Simulation summary

tetragonal TaAg3 (No. 139), no spin by r2SCAN meta-GGA -> density 12.27 g/cm³, cohesive energy 3.65 eV/atom, states at Fermi level 0.455 per eV per atom
monoclinic Cs3Au (No. 12) by optB86b-vdW -> net moment 0.0 μB per atom
monoclinic Cs2Pd3(001) slab (No. 12) by r2SCAN meta-GGA -> surface energy 0.1 J/m²
NaGaS2 (I-42d) by r2SCAN meta-GGA -> shear modulus 13 GPa, Young's modulus 35 GPa
monoclinic Sc2BeSi (No. 11) by r2SCAN meta-GGA -> calculated band gap 0.0 eV
rhombohedral UO2F2 (No. 166) by r2SCAN meta-GGA -> density 6.15 g/cm³, energy above competing phases -101 meV/atom, cohesive energy 6.05 eV/atom [experiment: density 6.37 g/cm³ (computed from X-ray data)]
orthorhombic NH4CaCl3 (No. 26) by r2SCAN meta-GGA -> bulk modulus 28 GPa
ZnAl2Se2S2 (C2), (110) surface by r2SCAN+rVV10 (remark: may be polar) -> surface energy 0.7 J/m²
tetragonal NaBeAsO4 (No. 82) by r2SCAN+rVV10 -> volume 12 Å³ per atom
pyrophyllite dehydroxylate (Al2Si4O11) by diffusion Monte Carlo on cohesion (with LDA's fixed nodes, against r2SCAN+rVV10) -> correction by diffusion Monte Carlo to the cohesive energy -0.02 eV per atom
monoclinic NaInO (No. 12) by r2SCAN meta-GGA -> net moment 0.0 μB per atom
tetragonal TiNi2Rh (No. 123) by r2SCAN meta-GGA -> energy of formation -0.6 eV per atom
SrNi2(AsO4)2 (R-3), (0001) surface by r2SCAN+U -> surface energy 0.5 J/m²
FeGe2 (I4/mcm) by PBEsol with spin-orbit coupling in second variation -> orbital moment of the most magnetic atom in PBEsol 0.051 μB
orthorhombic CuSbS (No. 62) by r2SCAN meta-GGA -> net moment 0.0 μB per atom
ThRu2Si2 (I4/mmm) by r2SCAN meta-GGA -> bulk modulus 175 GPa
rhombohedral PbBi6Te10 (No. 166) by r2SCAN+rVV10 -> net moment 0.0 μB per atom
Sc2IrO6 (P321) by r2SCAN meta-GGA -> energy of formation -2.4 eV per atom
trigonal W2C(21-31) slab (No. 162) by r2SCAN meta-GGA -> work function 4.4 eV [experiment: W2C (phase not stated): work function 4.58 eV (thermionic emission)]
monoclinic TaCo2B (No. 14) by r2SCAN meta-GGA -> largest atomic moment 1.21 μB, magnetisation 0.00 T, size of the spin polarisation at Fermi level 0.00 %, lead of parallel spins over the best other order -28 meV per magnetic atom
ferroelectric LiTaO3 (R3c) by r2SCAN meta-GGA -> shear modulus 93 GPa, Young's modulus 226 GPa [experiment: shear modulus 92.02 GPa (trigonal, 298 K, Hill average of measured adiabatic single-crystal elastic constants), Young's modulus 200 GPa (approximate value)]
orthorhombic Cs2Ag2ZrTe4 (No. 21) by HSE06+D3 -> calculated band gap 1.8 eV
orthorhombic MgNi2Si2 (No. 63) by the RPA on the bulk modulus (on r2SCAN's orbitals) -> bulk modulus by the RPA 125 GPa
tetragonal Ni2B (No. 140) by r2SCAN meta-GGA -> density 8.32 g/cm³, energy above competing phases -20 meV/atom, cohesive energy 5.45 eV/atom, states at Fermi level 0.57 per eV per atom [experiment: density 8.03 g/cm³ (X-ray)]